First-principles data

## solid LiF [Fm-3m], etch reaction LiF(s) + HCl(g) → LiCl(g) + HF(g)
rev-vdW-DF2//r²SCAN+rVV10 results
remark: only r2SCAN+rVV10 has a lab check's verdict
overall reaction energy per atom removed: 2.45 eV

## (100) surface of HfF4, reaction Hf* + 4 F* + 2 SiCl4(g) → Hf vacancy + HfF2Cl2(g) + 2 SiFCl3(g) at a top Hf atom (originally bonded to 6 F), 1.52 nm² cell
r²SCAN+rVV10 results
remark: this method missed its lab check on which materials etch
overall reaction energy per atom removed: 2.93 eV

## (0001) surface of cobalt with one adatom, reaction Co* + 2 HCl(g) + CO(g) → CoCl2(CO)(g) + H2(g) at the added Co atom (originally bonded to 3 Co), 1.31 nm² cell
rev-vdW-DF2//r²SCAN+rVV10 results
remark: not checked against measurements; another spin state is close in energy
overall reaction energy per atom removed: -0.78 eV

## (10-14) surface of MgCl2, reaction Mg* + 2 Cl* + 2 pyridine(g) → Mg vacancy + MgCl2(py)2(g) (py = pyridine) at a top Mg atom (originally bonded to 5 Cl), 1.56 nm² cell
rev-vdW-DF2//r²SCAN+rVV10 results
remark: not checked against measurements
overall reaction energy per atom removed: 0.55 eV

## α-AlF3(01-12), 5c site, reaction Al* + 3 F* + 2 HCOOH(g) → Al vacancy + AlF(HCOO)2(g) + 2 HF(g) at a top Al atom (originally bonded to 5 F), 1.92 nm² cell
rev-vdW-DF2//r²SCAN+rVV10 results
remark: r2SCAN+rVV10 missed its lab check on which materials etch
overall reaction energy per atom removed: 4.68 eV

## (01-12) surface of InF3, reaction In* + 3 F* + Hacac(g) → In vacancy + InF2(acac)(g) + HF(g) at a top In atom (originally bonded to 6 F), 1.17 nm² cell
r²SCAN+rVV10 results
remark: this method missed its lab check on which materials etch
overall reaction energy per atom removed: 4.13 eV

## surface-fluorinated α-Al2O3(0001), 15.3 F nm⁻², reaction Al* + 3 F* + HCOOH(g) → Al vacancy + AlF2(HCOO)(g) + HF(g) at a top Al atom (originally bonded to 3 O and 3 F), 1.37 nm² cell
rev-vdW-DF2//r²SCAN+rVV10 results
remark: r2SCAN+rVV10 missed its lab check on which materials etch
overall reaction energy per atom removed: 3.75 eV

## solid Ga2O3 [C2/m], etch reaction 1/2 Ga2O3(s) + 3 CH3OH(g) → Ga(OCH3)3(g) + 1.5 H2O(g)
RPBE//r²SCAN+rVV10 results
remark: only r2SCAN+rVV10 has a lab check's verdict
overall reaction energy per atom removed: 1.03 eV

## (010) surface of YF3, reaction Y* + 3 F* + 3 CH3OH(g) → Y vacancy + Y(OCH3)3(g) + 3 HF(g) at a top Y atom (originally bonded to 8 F), 1.66 nm² cell
ωB97M-V//r²SCAN+rVV10 results
remark: r2SCAN+rVV10 missed its lab check on which materials etch
overall reaction energy per atom removed: 8.39 eV

## fluorinated (10-10)-oriented wurtzite ZnO, fluorine areal density 11.9×10¹⁴ cm⁻², reaction Zn* + 2 F* + Al(CH3)3(g) → Zn vacancy + ZnF(CH3)(g) + AlF(CH3)2(g) at a top Zn atom (originally bonded to 4 F and 1 O), 1.34 nm² cell
HSE06-D3(BJ)//r²SCAN+rVV10 results
remark: r2SCAN+rVV10 missed its lab check on which materials etch; the surface is metastable, as it has a lower form
overall reaction energy per atom removed: 1.10 eV

## MgF2(110), reaction Mg* + 2 F* + 2 HBr(g) → Mg vacancy + MgBr2(g) + 2 HF(g) at a top Mg atom (originally bonded to 5 F), 1.58 nm² cell
r²SCAN+rVV10 results
remark: this method missed its lab check on which materials etch
overall reaction energy per atom removed: 5.60 eV

## (001) surface of SnF4, reaction Sn* + 4 F* + HCOOH(g) → Sn vacancy + SnF3(HCOO)(g) + HF(g) at a top Sn atom (originally bonded to 6 F), 1.65 nm² cell
r²SCAN+rVV10 results
remark: this method missed its lab check on which materials etch
overall reaction energy per atom removed: 4.33 eV

## GaF3 (01-12) with one GaF3 unit added, reaction Ga* + 3 F* + Hacac(g) → GaF2(acac)(g) + HF(g) at the added Ga atom (originally bonded to 6 F), 2.01 nm² cell
HSE06-D3(BJ)//r²SCAN+rVV10 results
remark: r2SCAN+rVV10 missed its lab check on which materials etch
overall reaction energy per atom removed: 1.42 eV

## fluorinated m-HfO2(-111) with 18.3 F/nm², reaction Hf* + 4 F* + Hacnac(g) → Hf vacancy + HfF3(acnac)(g) + HF(g) (acnac = 4-iminopent-2-en-2-olate) at a top Hf atom (originally bonded to already come out onto the surface, 6.3 Å from its site, and has 6 F), in a rebuilt form of the surface, 1.31 nm² cell
r²SCAN+rVV10 results
remark: this method missed its lab check on which materials etch; the surface has many rebuilt forms, and lower ones may exist; the surface is metastable, as it has a lower form
overall reaction energy per atom removed: 2.59 eV

## (0001) surface of LaF3, reaction La* + 3 F* + 2 SiI4(g) → La vacancy + LaFI2(g) + 2 SiFI3(g) at a top La atom (originally bonded to 9 F), 1.33 nm² cell
HSE06-D3(BJ)//r²SCAN+rVV10 results
remark: r2SCAN+rVV10 missed its lab check on which materials etch
overall reaction energy per atom removed: 4.99 eV

## amorphous HfOF2, reaction Hf* + 4 F* + CH4(g) → Hf vacancy + HfF3(CH3)(g) + HF(g) at a top Hf atom (originally bonded to 6 F), 1.39 nm² cell
r²SCAN+rVV10 results
remark: this method missed its lab check on which materials etch; one site of one small amorphous model
overall reaction energy per atom removed: 5.23 eV

## (10-14) surface of CoCl2, reaction Co* + 2 Cl* + TMEDA(g) → Co vacancy + CoCl2(TMEDA)(g) (TMEDA = tetramethylethylenediamine) at a top Co atom (originally bonded to 5 Cl), 1.49 nm² cell
ωB97M-V//r²SCAN+rVV10 results
remark: not checked against measurements
overall reaction energy per atom removed: 0.76 eV

## delta-ZnCl2 (100), reaction Zn* + 2 Cl* + THF(g) → Zn vacancy + ZnCl2(THF)(g) at a top Zn atom (originally bonded to 4 Cl), 1.82 nm² cell
RPBE//r²SCAN+rVV10 results
remark: not checked against measurements
overall reaction energy per atom removed: 0.81 eV

## Cu2O(111) at zero adsorbate coverage, reaction Cu* + CH3OH(g) → Cu vacancy holding 1 H + Cu(OCH3)(g) at a top Cu atom (originally bonded to 1 O), 1.24 nm² cell
r²SCAN+rVV10 results
remark: this method missed its lab check on which materials etch; its electronic state is in doubt
overall reaction energy per atom removed: 2.96 eV

## solid SrF2 [Fm-3m], etch reaction SrF2(s) + 2 H2(g) → SrH2(g) + 2 HF(g)
ωB97M-V//r²SCAN+rVV10 results
remark: only r2SCAN+rVV10 has a lab check's verdict
overall reaction energy per atom removed: 9.01 eV

## MgO(100) at zero adsorbate coverage, reaction Mg* + 2 HCl(g) + NH3(g) → Mg vacancy holding 2 H + MgCl2(NH3)(g) at a top Mg atom (originally bonded to 5 O), 1.41 nm² cell
rev-vdW-DF2//r²SCAN+rVV10 results
remark: not checked against measurements
overall reaction energy per atom removed: -0.16 eV

## (100) surface of HfF4, reaction Hf* + 4 F* + Hacac(g) → Hf vacancy + HfF3(acac)(g) + HF(g) at a top Hf atom (originally bonded to 6 F), 1.52 nm² cell
RPBE//r²SCAN+rVV10 results
remark: r2SCAN+rVV10 missed its lab check on which materials etch
overall reaction energy per atom removed: 0.85 eV

## ZrF4 (β polymorph), (100) surface, reaction Zr* + 4 F* + H(Me2amd)(g) → Zr vacancy + ZrF3(Me2amd)(g) + HF(g) (Me2amd = N,N'-dimethylacetamidinate) at a top Zr atom (originally bonded to 6 F), 1.54 nm² cell
ωB97M-V//r²SCAN+rVV10 results
remark: r2SCAN+rVV10 missed its lab check on which materials etch
overall reaction energy per atom removed: 3.76 eV

## ZnF2(110), reaction Zn* + 2 F* + 2 SiBr4(g) → Zn vacancy + ZnBr2(g) + 2 SiFBr3(g) at a top Zn atom (originally bonded to 5 F), 1.65 nm² cell
rev-vdW-DF2//r²SCAN+rVV10 results
remark: r2SCAN+rVV10 missed its lab check on which materials etch
overall reaction energy per atom removed: 0.60 eV